With DFT (r2SCAN), we obtain for a-W-P-Pt (18 at.% P and 8 at.% Pt, balance W) (remark: a learned potential made the glass) a density ρ of 16.8 g/cm³.
Calculations on non-crystalline S-Ge-Te (30 at.% Ge and 21 at.% Te, balance S) with r²SCAN+rVV10 (remark: a learned potential made the glass) yield a density ρ of 3.56 g/cm³.
Calculations on non-crystalline zirconium aluminum titanium oxide (Al/(Zr+Al+Ti) = 0.37, Ti/(Zr+Al+Ti) = 0.05) with r²SCAN+rVV10 (remark: a learned potential made the glass) yield a density ρ of 4.70 g/cm³.
With r²SCAN+rVV10, we obtain for non-crystalline AlHfON (31.4 at.% Al, 11.6 at.% Hf, 30.2 at.% O and 26.8 at.% N) (remark: a learned potential made the glass) a density ρ of 5.44 g/cm³.